Relaxed structures from a DFT study of Sr on Ga's site in Ga3AlP4 (P-43m)

They can include metastable forms and reference structures, such as a clean host or a free molecule. Learned potentials proposed many of the starting structures, and made any amorphous part.

A periodic cell (Al12Ga35P48Sr, charge +1, atomic moments summing to 1.1 μB), relaxed in r2SCAN with forces of up to 0.11 eV/Å left:
96
Lattice="5.4595 10.9189 5.4595 5.4595 5.4595 -10.9189 -5.4595 10.9189 -5.4595" pbc="T T T"
P 4.076 12.3 -12.296
P 1.369 15.007 -12.289
Ga 2.721 13.652 -10.914
Al 0.004 16.291 -10.858
Ga 2.809 19.046 -10.844
P 3.744 9.9 -9.937
P 1.282 12.351 -9.565
P 4.095 15.003 -9.552
P -1.392 14.981 -9.501
P 1.359 17.722 -9.543
P 6.82 17.727 -9.55
P 4.126 20.479 -9.511
Ga -2.724 10.92 -8.186
Ga 2.619 11.01 -8.199
Ga 5.46 13.646 -8.184
Ga 2.732 16.359 -8.178
Ga 0.005 19.096 -8.176
Ga 5.451 19.074 -8.186
Ga 2.731 21.834 -8.165
Ga 8.178 21.83 -8.193
Ga 5.455 24.561 -8.186
Ga -0.043 13.658 -8.141
Sr 5.21 8.571 -7.958
P 6.771 20.472 -6.861
P 1.373 9.533 -6.828
P -1.355 12.261 -6.811
P 4.101 12.258 -6.828
P 1.366 15.003 -6.816
P 6.822 15.006 -6.824
P 4.089 17.727 -6.816
P 1.363 20.465 -6.819
P 4.088 23.209 -6.812
P 3.863 6.549 -6.585
P 7.199 9.898 -6.469
Al 0.001 10.901 -5.454
Ga 2.721 13.633 -5.452
Ga 8.197 13.657 -5.459
Al 0.006 16.367 -5.458
Al 5.446 16.355 -5.459
Ga 2.73 19.099 -5.458
Ga 8.113 19.052 -5.543
Al 5.437 21.829 -5.458
Ga 2.717 2.725 -5.443
Ga 2.66 8.145 -5.391
Al -5.423 10.922 -5.441
Ga -2.733 13.598 -5.448
Al 5.454 11 -5.345
P -1.365 9.548 -4.098
P 4.089 9.53 -4.095
P -4.078 12.267 -4.106
P 1.358 12.271 -4.093
P -1.357 14.996 -4.105
P 4.08 15 -4.091
P 9.557 15.014 -4.094
P 1.363 17.736 -4.103
P 6.808 17.723 -4.095
P 4.09 20.465 -4.091
P 1.299 6.808 -4.035
P 6.839 12.341 -4.03
Ga -2.744 10.922 -2.759
Ga -2.622 16.446 -2.764
Ga 2.723 5.457 -2.717
Ga -0.025 8.218 -2.72
Ga 2.714 10.904 -2.725
Ga 0.005 13.644 -2.719
Ga 5.407 13.647 -2.686
Ga 8.127 16.3 -2.734
Ga 2.724 16.379 -2.73
Ga 0.04 19.133 -2.747
Ga 5.449 19.097 -2.732
P 1.38 4.069 -1.369
P 4.098 6.813 -1.362
P 1.365 9.539 -1.356
P -1.355 12.262 -1.368
P 1.368 15.011 -1.363
P 4.091 17.736 -1.362
P -1.303 17.792 -1.353
P 1.373 20.479 -1.37
P 4.072 12.253 -1.35
P 6.767 14.979 -1.339
Al 0.055 5.513 -0.082
Ga 2.744 8.183 0
Al 0.006 10.903 0.005
Al 5.459 10.907 0.005
Ga 2.717 13.635 0.006
Al 0.013 16.37 0.005
Al 5.436 16.375 0.015
Ga 2.728 19.11 -0.005
P 1.372 6.821 1.37
P 4.096 9.549 1.364
P 6.816 12.274 1.371
P 4.078 15.003 1.367
P 1.365 17.745 1.364
Ga 2.734 10.906 2.729
Ga 5.451 13.643 2.727
P 4.103 12.264 4.095

A periodic cell (Al12Ga35P48Sr, atomic moments summing to 0.6 μB), relaxed in r2SCAN:
96
Lattice="5.4595 10.9189 5.4595 5.4595 5.4595 -10.9189 -5.4595 10.9189 -5.4595" pbc="T T T"
Ga 2.727 10.917 -13.636
Ga -0.002 13.648 -13.646
P 4.082 12.284 -12.266
P 1.37 15.019 -12.293
Ga 2.743 8.203 -10.912
Al 0.006 10.914 -10.91
Al 5.436 10.908 -10.912
Ga 2.721 13.646 -10.913
Al -0.012 16.263 -10.839
Ga 2.843 19.116 -10.846
P 4.05 9.599 -9.601
P 1.346 12.303 -9.552
P 4.094 15.017 -9.562
P 1.352 17.757 -9.586
P -1.387 14.953 -9.477
P 6.824 17.736 -9.544
P 4.162 20.487 -9.486
Ga -2.713 10.924 -8.188
Ga 2.725 10.922 -8.24
Ga 0.011 13.621 -8.156
Ga 5.461 13.653 -8.186
Ga 2.731 16.382 -8.203
Ga 2.741 21.848 -8.17
Ga 5.498 19.099 -8.149
Sr 5.497 8.178 -7.606
P 1.365 9.552 -6.839
P -1.339 12.266 -6.82
P 4.09 12.282 -6.835
P 1.375 15.02 -6.832
P 6.828 15.014 -6.828
P 4.095 17.737 -6.83
P 9.562 17.743 -6.815
P 1.369 20.473 -6.828
P 6.829 20.472 -6.81
P 4.103 23.209 -6.806
P 3.703 6.416 -6.493
P 7.245 9.985 -6.472
Ga -2.722 8.19 -5.456
Al -5.43 10.914 -5.47
Al 0.009 10.901 -5.455
Ga -2.722 13.615 -5.471
Ga 2.733 13.65 -5.462
Ga 8.199 13.653 -5.464
Al 0.01 16.374 -5.466
Al 5.45 16.363 -5.464
Ga 2.736 19.102 -5.463
Al -0.022 5.458 -5.435
Ga 2.621 8.171 -5.394
Al 5.471 11.03 -5.385
Ga 2.72 24.554 -5.444
P -4.035 12.222 -4.169
P -1.336 9.53 -4.091
P 4.107 9.539 -4.133
P 1.366 12.284 -4.101
P -1.353 15.004 -4.112
P 4.086 15.012 -4.086
P 9.558 15.013 -4.101
P 1.374 17.737 -4.108
P 6.806 17.741 -4.112
P 4.096 20.47 -4.098
P 1.301 6.812 -4.018
P 6.833 12.351 -4.021
Ga -2.718 10.908 -2.784
Ga 8.076 16.276 -2.78
Ga -2.617 16.483 -2.791
Ga 0.005 2.724 -2.722
Ga 2.719 5.452 -2.705
Ga -0.034 8.187 -2.683
Ga 5.46 8.19 -2.729
Ga 2.722 10.903 -2.746
Ga 0.002 13.648 -2.728
Ga 5.405 13.643 -2.683
Ga 2.727 16.378 -2.724
Ga 0.059 19.142 -2.747
Ga 5.454 19.099 -2.73
P 1.363 4.088 -1.351
P 4.099 6.824 -1.365
P 1.367 9.555 -1.367
P -1.362 12.275 -1.372
P 4.063 12.252 -1.354
P 1.364 15.01 -1.362
P 4.096 17.739 -1.36
P -1.288 17.809 -1.371
P 1.392 20.477 -1.375
P 6.758 14.969 -1.33
Ga 2.733 8.192 -0.001
Al 0.007 10.919 0.001
Al 5.454 10.906 0.002
Ga 2.721 13.64 0.01
Al 0.016 16.387 0.003
P 1.358 6.835 1.354
P 4.097 9.551 1.368
P 6.816 12.267 1.367
P 4.083 15.004 1.378
P 1.371 17.75 1.37
Ga 2.745 10.922 2.738

A periodic cell (Al12Ga35P48Sr, atomic moments summing to 0.6 μB), relaxed in r2SCAN:
96
Lattice="5.4595 10.9189 5.4595 5.4595 5.4595 -10.9189 -5.4595 10.9189 -5.4595" pbc="T T T"
Ga -0.007 13.657 -13.651
Ga 2.726 10.92 -13.639
P 4.082 12.299 -12.283
P 1.353 15.031 -12.29
P 4.071 17.752 -12.304
Ga 2.743 8.207 -10.903
Al 5.414 10.914 -10.927
Ga 2.716 13.651 -10.928
Al -0.064 16.323 -10.889
Al 5.442 16.383 -10.926
Ga 2.839 19.107 -10.804
P 4.048 9.612 -9.597
P 1.353 12.3 -9.57
P 4.082 15.019 -9.564
P 1.338 17.749 -9.58
P 6.808 17.741 -9.559
P -1.379 14.976 -9.503
P 4.166 20.503 -9.477
Ga -2.718 10.926 -8.199
Ga 2.713 10.919 -8.233
Ga 0.014 13.633 -8.197
Ga 5.454 13.656 -8.19
Ga 2.722 16.383 -8.2
Ga 2.728 21.855 -8.163
Ga 5.498 19.097 -8.145
Sr 5.837 8.232 -7.864
P -1.315 12.27 -6.857
P 1.364 9.553 -6.836
P 4.074 12.293 -6.839
P 1.357 15.018 -6.839
P 6.817 15.02 -6.83
P 4.09 17.738 -6.831
P 9.542 17.742 -6.829
P 1.358 20.475 -6.828
P 6.832 20.474 -6.813
P 4.098 23.215 -6.811
P 3.895 6.64 -6.675
P 7.272 10.061 -6.364
Ga -2.726 8.19 -5.466
Al 0.007 10.905 -5.468
Ga -2.702 13.617 -5.533
Ga 2.72 13.659 -5.465
Ga 8.188 13.669 -5.457
Al -0.012 16.372 -5.482
Al 5.451 16.377 -5.457
Ga 2.732 19.106 -5.468
Al 5.461 21.835 -5.46
Ga 2.719 2.732 -5.449
Al -0.018 5.461 -5.44
Ga 2.663 8.152 -5.44
Al 5.402 11.037 -5.359
P -3.936 12.077 -4.335
P 1.323 6.817 -4.051
P -1.32 9.517 -4.103
P 4.069 9.544 -4.112
P 1.352 12.291 -4.105
P -1.382 15.005 -4.112
P 4.084 15.014 -4.093
P 9.541 15.022 -4.093
P 1.363 17.725 -4.13
P 6.813 17.743 -4.107
P 4.093 20.471 -4.104
P 6.823 12.352 -4.031
Ga -2.706 10.865 -2.784
Ga -2.636 16.496 -2.78
Ga 0.048 19.126 -2.78
Ga 2.715 5.453 -2.725
Ga -0.012 8.172 -2.709
Ga 5.451 8.198 -2.736
Ga 2.707 10.916 -2.735
Ga -0.004 13.658 -2.734
Ga 5.412 13.665 -2.678
Ga 8.12 16.338 -2.728
Ga 2.726 16.385 -2.735
Ga 5.458 19.104 -2.734
P 1.352 4.096 -1.363
P 4.084 6.831 -1.374
P 1.347 9.56 -1.369
P 4.064 12.266 -1.359
P 1.361 15.019 -1.369
P 4.094 17.74 -1.366
P -1.297 17.815 -1.364
P 1.384 20.45 -1.412
P 6.777 14.993 -1.341
Al -0.015 21.779 -0.068
Ga 2.722 8.2 -0.009
Al 5.453 10.919 -0.001
Ga 2.716 13.645 0.005
Al 0.019 16.393 0.002
P 1.346 6.835 1.346
P 4.09 9.556 1.356
P 6.815 12.281 1.364
P 4.077 15.01 1.369
P 1.369 17.755 1.368
Ga 2.727 10.922 2.724
Ga 5.452 13.645 2.732

A periodic cell (Al6Ga17P24Sr, charge +1), relaxed in HSE06 with forces of up to 0.14 eV/Å left:
48
Lattice="-5.4595 -5.4595 5.4595 -5.4595 5.4595 5.4595 -5.4595 0 -10.9189" pbc="T T T"
Ga -8.181 -0.055 -8.159
P -9.545 -1.44 -6.81
P -6.871 1.247 -6.762
Al -5.479 -0.055 -5.455
Ga -8.205 2.633 -5.47
Al -10.894 5.412 -5.459
Ga -8.172 -2.824 -5.449
P -9.511 -4.195 -4.148
P -6.804 -1.442 -4.079
P -9.584 1.323 -4.055
P -4.098 1.305 -4.092
P -12.278 4.075 -4.092
Ga -8.062 0.049 -2.77
Ga -5.458 -2.729 -2.66
Sr -10.926 -2.227 -2.715
Ga -2.728 -0.046 -2.731
Ga -10.918 2.727 -2.728
P -12.249 1.319 -1.403
P -6.766 1.402 -1.359
P -9.554 4.074 -1.368
P -4.088 -1.369 -1.333
P -9.134 -1.001 -0.932
Al -5.458 -0.017 0.007
Ga -8.192 2.727 -0.015
Ga -8.102 -2.846 0.086
Al -10.961 0.065 0.122
P -12.292 -1.437 1.345
P -6.825 4.088 1.335
P -6.806 -1.366 1.404
P -4.091 1.311 1.377
P -9.548 1.41 1.411
Ga -10.888 -2.738 2.685
Ga -13.656 -0.049 2.697
Ga -8.186 0.006 2.728
Ga -5.453 2.731 2.663
Ga -5.487 -2.741 2.771
P -6.824 1.407 4.05
P -6.817 -4.155 4.091
P -9.568 -1.366 4.053
P -12.282 1.31 4.082
P -4.107 4.022 4.082
Al -5.406 0.062 5.339
Ga -8.272 -2.846 5.37
Al -10.917 -0.019 5.451
Ga -8.18 2.727 5.473
P -7.235 -1.003 6.391
P -9.609 1.403 6.814
Ga -8.313 0.053 8.224

A periodic cell (Al6Ga17P24Sr, net moment 1 μB), relaxed in HSE06:
48
Lattice="-5.4595 -5.4595 5.4595 -5.4595 5.4595 5.4595 -5.4595 0 -10.9189" pbc="T T T"
P -6.889 1.268 -6.794
Ga -8.149 -2.75 -5.557
Al -5.546 -0.037 -5.452
Ga -8.211 2.678 -5.515
P -9.289 -4.473 -4.469
P -6.869 -1.414 -4.056
P -4.119 1.32 -4.112
P -9.58 1.354 -4.124
Ga -8.118 0.12 -2.756
Ga -10.907 2.73 -2.779
Sr -10.359 -2.67 -2.686
Ga -5.479 -2.705 -2.671
Ga -2.743 -0.021 -2.743
P -6.873 -4.101 -1.379
P -12.26 1.355 -1.449
P -6.774 1.433 -1.363
P -9.594 4.091 -1.368
P -4.107 -1.353 -1.347
P -9.182 -0.911 -0.914
Al -5.468 0.004 -0.002
Ga -8.218 2.741 -0.01
Ga -8.128 -2.756 0.109
Al -11.003 0.11 0.098
P -12.263 -1.444 1.335
P -4.085 1.337 1.327
P -6.841 4.093 1.336
P -6.79 -1.35 1.422
P -9.579 1.43 1.421
Ga -5.46 2.699 2.646
Ga -10.86 -2.72 2.708
Ga -13.616 -0.109 2.709
Ga -8.202 0.021 2.738
Ga -2.754 -0.027 2.733
Ga -5.458 -2.753 2.758
P -6.83 1.406 4.048
P -4.107 4.027 4.003
P -6.857 -4.108 4.075
P -4.129 -1.38 4.102
P -9.564 -1.346 4.079
Al -5.52 5.344 5.338
Ga -8.198 -2.712 5.443
Al -10.947 -0.001 5.444
Al -5.528 0.014 5.421
Ga -8.206 2.715 5.453
P -6.891 -1.306 6.738
P -9.599 1.374 6.804
P -6.848 4.077 6.809
Ga -8.222 -0.014 8.127

A periodic cell (Al6Ga17P24Sr, charge -1), relaxed in HSE06 with forces of up to 0.14 eV/Å left:
48
Lattice="-5.4595 -5.4595 5.4595 -5.4595 5.4595 5.4595 -5.4595 0 -10.9189" pbc="T T T"
P -9.587 -1.42 -6.788
P -7.008 1.121 -6.63
Ga -8.146 -2.772 -5.47
Al -5.483 -0.077 -5.404
Ga -8.235 2.686 -5.446
P -9.394 -4.306 -4.265
P -4.079 1.33 -4.111
P -9.584 1.358 -4.066
P -12.275 4.092 -4.098
P -6.817 -1.426 -4.023
Sr -10.932 -2.618 -2.702
Ga -2.728 -0.019 -2.732
Ga -8.122 0.056 -2.716
Ga -10.919 2.727 -2.727
Ga -5.459 -2.726 -2.64
P -12.252 1.355 -1.391
P -6.757 1.42 -1.377
P -9.554 4.092 -1.365
P -4.085 -1.35 -1.324
P -9.292 -1.099 -1.093
Al -5.465 0.006 0.009
Ga -8.195 2.72 -0.015
Ga -8.132 -2.724 0.059
Al -10.894 0.064 0.063
P -12.246 -1.42 1.325
P -4.075 1.341 1.347
P -6.829 4.11 1.321
P -6.794 -1.353 1.42
P -9.566 1.432 1.426
Ga -5.454 2.738 2.64
Ga -10.877 -2.725 2.68
Ga -13.603 -0.069 2.7
Ga -2.777 -0.077 2.749
Ga -8.184 0.03 2.729
Ga -5.493 -2.73 2.777
P -9.576 -1.349 4.04
P -6.804 1.435 4.031
P -4.096 4.038 4.025
P -6.836 -4.128 4.107
P -12.299 1.338 4.11
Ga -8.238 -2.724 5.397
Al -10.91 0.007 5.448
Al -5.475 0.063 5.394
Al -5.429 5.392 5.408
Ga -8.177 2.721 5.47
P -7.067 -1.108 6.553
P -9.611 1.417 6.832
Ga -8.247 0.052 8.168

A periodic cell (Al6Ga17P24Sr, net moment 1 μB), relaxed in HSE06:
48
Lattice="-5.4595 -5.4595 5.4595 -5.4595 5.4595 5.4595 -5.4595 0 -10.9189" pbc="T T T"
P -6.978 1.176 -6.711
Ga -8.192 -2.788 -5.504
Ga -8.249 2.674 -5.484
Al -5.519 -0.071 -5.443
P -9.449 -4.282 -4.26
P -6.847 -1.442 -4.065
P -9.605 1.348 -4.087
P -4.121 1.324 -4.119
Ga -8.089 0.1 -2.79
Ga -5.473 -2.72 -2.664
Ga -2.741 -0.018 -2.742
Ga -10.93 2.729 -2.741
Sr -10.675 -2.51 -2.494
P -12.277 1.344 -1.422
P -6.768 1.424 -1.369
P -9.57 4.087 -1.374
P -4.098 -1.362 -1.349
P -9.095 -0.895 -0.889
Al -5.453 0.005 -0.004
Ga -8.196 2.749 -0.016
Ga -8.095 -2.792 0.101
Al -10.978 0.115 0.104
P -12.271 -1.435 1.317
P -4.088 1.341 1.342
P -6.833 4.106 1.338
P -6.787 -1.339 1.415
P -9.55 1.43 1.416
Ga -10.877 -2.712 2.687
Ga -13.643 -0.072 2.674
Ga -2.778 -0.067 2.726
Ga -8.188 0.021 2.745
Ga -5.461 2.72 2.656
Ga -5.483 -2.757 2.767
P -6.818 1.415 4.049
P -4.112 4.045 4.028
P -6.852 -4.129 4.089
P -9.574 -1.353 4.059
P -4.141 -1.405 4.105
P -12.311 1.332 4.073
Ga -8.221 -2.734 5.417
Al -10.931 -0.003 5.444
Al -5.512 0.017 5.41
Al -5.466 5.392 5.401
Ga -8.193 2.716 5.463
P -6.969 -1.248 6.664
P -9.612 1.392 6.81
P -6.833 4.079 6.811
Ga -8.248 0.006 8.133

A periodic cell (Al6Ga17P24Sr, charge +1, net moment 2 μB), relaxed in DD-RSH-CAM:
48
Lattice="-5.4595 -5.4595 5.4595 -5.4595 5.4595 5.4595 -5.4595 0 -10.9189" pbc="T T T"
Ga -8.178 -0.057 -8.164
P -9.544 -1.429 -6.8
P -6.863 1.247 -6.767
Ga -8.175 -2.827 -5.451
Al -5.481 -0.057 -5.455
Ga -8.201 2.63 -5.467
Al -10.893 5.409 -5.46
P -9.52 -4.196 -4.144
P -6.812 -1.436 -4.086
P -9.586 1.312 -4.062
P -4.107 1.301 -4.093
P -12.271 4.072 -4.096
Ga -8.061 0.053 -2.768
Ga -5.461 -2.725 -2.666
Sr -10.928 -2.196 -2.716
Ga -2.727 -0.044 -2.731
Ga -10.918 2.72 -2.728
P -12.247 1.308 -1.396
P -9.56 4.072 -1.364
P -4.088 -1.371 -1.336
P -6.756 1.396 -1.349
P -9.131 -0.998 -0.923
Al -5.449 -0.02 0.008
Ga -8.191 2.724 -0.017
Ga -8.1 -2.852 0.091
Al -10.954 0.068 0.125
P -12.291 -1.425 1.337
P -6.825 4.087 1.337
P -6.797 -1.364 1.398
P -4.094 1.311 1.38
P -9.544 1.41 1.415
Ga -10.894 -2.735 2.683
Ga -13.659 -0.05 2.701
Ga -8.186 -0.003 2.728
Ga -5.45 2.736 2.669
Ga -5.481 -2.737 2.773
P -6.828 1.406 4.046
P -6.807 -4.159 4.091
P -9.577 -1.364 4.059
P -12.279 1.309 4.08
P -4.098 4.028 4.09
Al -5.414 0.064 5.337
Ga -8.274 -2.852 5.365
Al -10.925 -0.022 5.451
Ga -8.181 2.724 5.474
P -7.239 -1.001 6.381
P -9.619 1.398 6.806
Ga -8.313 0.056 8.221

A periodic cell (Al6Ga17P24Sr, net moment 1 μB), relaxed in DD-RSH-CAM:
48
Lattice="-5.4595 -5.4595 5.4595 -5.4595 5.4595 5.4595 -5.4595 0 -10.9189" pbc="T T T"
P -6.873 1.277 -6.803
Ga -8.149 -2.748 -5.56
Al -5.551 -0.036 -5.452
Ga -8.207 2.678 -5.519
P -9.294 -4.479 -4.477
P -6.871 -1.411 -4.058
P -4.126 1.315 -4.116
P -9.582 1.351 -4.131
Ga -8.121 0.122 -2.755
Ga -10.905 2.731 -2.78
Sr -10.332 -2.674 -2.687
Ga -5.481 -2.702 -2.669
Ga -2.744 -0.022 -2.744
P -6.875 -4.103 -1.378
P -12.258 1.351 -1.448
P -6.771 1.432 -1.36
P -9.601 4.094 -1.361
P -4.111 -1.35 -1.343
P -9.19 -0.909 -0.912
Al -5.47 0.004 -0.002
Ga -8.221 2.739 -0.009
Ga -8.132 -2.756 0.11
Al -11.006 0.11 0.098
P -12.261 -1.441 1.332
P -4.087 1.334 1.323
P -6.84 4.095 1.333
P -6.787 -1.348 1.419
P -9.585 1.428 1.421
Ga -5.46 2.698 2.645
Ga -10.858 -2.718 2.71
Ga -13.619 -0.112 2.711
Ga -8.203 0.021 2.736
Ga -2.751 -0.023 2.734
Ga -5.455 -2.753 2.759
P -4.109 4.03 4.005
P -6.855 -4.109 4.076
P -4.132 -1.372 4.106
P -9.565 -1.341 4.085
P -6.828 1.402 4.052
Al -5.527 5.342 5.335
Ga -8.195 -2.711 5.447
Al -10.951 -0.001 5.442
Al -5.53 0.013 5.425
Ga -8.207 2.713 5.453
P -6.875 -1.315 6.749
P -9.602 1.368 6.8
P -6.847 4.079 6.807
Ga -8.22 -0.017 8.126

A periodic cell (Al6Ga17P24Sr, charge -1), relaxed in DD-RSH-CAM:
48
Lattice="-5.4595 -5.4595 5.4595 -5.4595 5.4595 5.4595 -5.4595 0 -10.9189" pbc="T T T"
P -9.588 -1.414 -6.78
P -7.001 1.116 -6.628
Ga -8.147 -2.775 -5.47
Al -5.479 -0.079 -5.402
Ga -8.234 2.682 -5.445
P -9.399 -4.315 -4.269
P -9.588 1.349 -4.069
P -4.085 1.33 -4.11
P -12.275 4.09 -4.1
P -6.821 -1.419 -4.03
Sr -10.934 -2.613 -2.701
Ga -2.728 -0.02 -2.732
Ga -8.121 0.059 -2.715
Ga -10.92 2.725 -2.727
Ga -5.463 -2.723 -2.647
P -12.25 1.347 -1.387
P -6.751 1.417 -1.368
P -9.557 4.091 -1.362
P -4.091 -1.351 -1.327
P -9.294 -1.096 -1.088
Al -5.459 0.005 0.01
Ga -8.192 2.721 -0.013
Ga -8.131 -2.727 0.062
Al -10.892 0.068 0.066
P -12.248 -1.41 1.315
P -4.077 1.342 1.348
P -6.822 4.109 1.326
P -6.787 -1.349 1.416
P -9.564 1.432 1.426
Ga -5.448 2.741 2.649
Ga -10.884 -2.722 2.679
Ga -13.603 -0.07 2.703
Ga -2.777 -0.077 2.748
Ga -8.185 0.026 2.729
Ga -5.488 -2.728 2.778
P -9.584 -1.346 4.042
P -6.805 1.433 4.03
P -4.088 4.047 4.033
P -6.831 -4.132 4.105
P -12.296 1.339 4.11
Ga -8.239 -2.727 5.393
Al -10.915 0.005 5.448
Al -5.477 0.067 5.39
Al -5.434 5.388 5.406
Ga -8.179 2.721 5.467
P -7.064 -1.106 6.546
P -9.617 1.414 6.823
Ga -8.246 0.056 8.164

A periodic cell (Al6Ga17P24Sr, net moment 1 μB), relaxed in DD-RSH-CAM with forces of up to 0.14 eV/Å left:
48
Lattice="-5.4595 -5.4595 5.4595 -5.4595 5.4595 5.4595 -5.4595 0 -10.9189" pbc="T T T"
P -6.961 1.185 -6.719
Ga -8.196 -2.786 -5.502
Ga -8.247 2.674 -5.488
Al -5.52 -0.071 -5.444
P -9.466 -4.275 -4.254
P -6.843 -1.443 -4.068
P -9.608 1.346 -4.093
P -4.126 1.319 -4.122
Ga -8.091 0.098 -2.794
Ga -5.472 -2.72 -2.66
Ga -2.742 -0.019 -2.743
Ga -10.931 2.729 -2.74
Sr -10.664 -2.506 -2.488
P -12.277 1.342 -1.418
P -6.767 1.419 -1.368
P -9.574 4.09 -1.371
P -4.099 -1.359 -1.344
P -9.102 -0.892 -0.888
Al -5.454 0.005 -0.004
Ga -8.198 2.746 -0.018
Ga -8.1 -2.795 0.097
Al -10.98 0.114 0.103
P -12.271 -1.432 1.314
P -4.089 1.338 1.339
P -6.832 4.108 1.332
P -6.788 -1.337 1.409
P -9.555 1.428 1.414
Ga -10.877 -2.711 2.688
Ga -13.648 -0.07 2.672
Ga -2.775 -0.064 2.726
Ga -8.189 0.021 2.744
Ga -5.461 2.722 2.653
Ga -5.485 -2.757 2.766
P -6.814 1.413 4.05
P -4.114 4.048 4.03
P -6.85 -4.132 4.092
P -9.573 -1.351 4.064
P -4.143 -1.401 4.107
P -12.311 1.326 4.073
Ga -8.215 -2.733 5.422
Al -10.93 -0.002 5.443
Al -5.512 0.017 5.411
Al -5.468 5.393 5.401
Ga -8.191 2.715 5.463
P -6.95 -1.256 6.674
P -9.613 1.388 6.809
P -6.83 4.082 6.809
Ga -8.244 0.003 8.134

A periodic cell (Al6Ga17P24Sr, atomic moments summing to 0.5 μB), relaxed in r2SCAN:
48
Lattice="-5.4595 -5.4595 5.4595 -5.4595 5.4595 5.4595 -5.4595 0 -10.9189" pbc="T T T"
P -9.505 4.049 -6.865
P -9.576 -1.441 -6.795
P -7.103 0.967 -6.43
Ga -8.17 -2.781 -5.405
Ga -8.233 2.709 -5.359
Al -5.397 -0.122 -5.331
P -9.489 -4.188 -4.124
P -12.244 4.09 -4.091
P -6.814 -1.438 -3.997
P -9.576 1.355 -4.01
Sr -11.495 -2.681 -2.756
Ga -5.46 2.708 -2.758
Ga -8.155 -0.014 -2.667
Ga -2.716 -0.019 -2.717
Ga -10.932 2.729 -2.684
P -4.077 -1.366 -1.339
P -9.483 -1.305 -1.279
P -12.261 1.354 -1.341
P -6.778 1.376 -1.346
P -9.533 4.074 -1.35
Ga -8.179 -2.711 0.015
Al -16.294 -0.033 -0.008
Al -10.854 0.013 0.036
Al -5.43 0 0.017
Ga -8.173 2.715 0.006
P -6.812 4.106 1.348
P -9.521 -4.106 1.385
P -12.253 -1.382 1.361
P -6.814 -1.345 1.383
P -9.548 1.404 1.409
P -4.038 1.361 1.377
Ga -5.513 -2.717 2.747
Ga -13.629 -0.025 2.726
Ga -8.175 0.023 2.721
Ga -5.434 2.757 2.667
Ga -2.763 -0.113 2.751
Ga -10.916 2.695 2.813
P -9.589 -1.349 4.034
P -6.795 1.436 4.031
P -6.799 -4.13 4.108
P -12.295 1.34 4.13
Ga -8.246 -2.746 5.35
Al -5.382 0.108 5.366
Al -10.914 0.005 5.46
Ga -8.159 2.741 5.464
P -7.186 -0.92 6.38
P -9.603 1.437 6.821
Ga -8.258 0.116 8.202
